1. ilmenite-type ZnTiO3 (R-3), Re substituting for Ti, 1 in 8: DFT-PBEsol cell spin magnetic moment 3 Bohr magnetons
2. rubidium mercury bismuth bromide RbHgBiBr6 (P312): mBEEF (remark: doubtful: it includes the strain energy of another functional's geometry) E_form -1.0 eV atom⁻¹
3. Sn3Ge5 (P-43m), C substituting for Sn, 16.7% C: DFT-PBEsol DOS near E_F (about ±0.4 eV) 0.236 states/eV per atom
4. Sn2PtS3Se3 (P3m1), point defect I_Se (site 1 of 3), 1 in 12: r²SCAN+D3(BJ) unit-cell edge length a 3.718 Å, unit cell dimension c 17.71 Å, doped-site bond distance d_avg, averaged over the 3 nearest neighbours 3.021 Å, relative change in volume per atom 2.215 %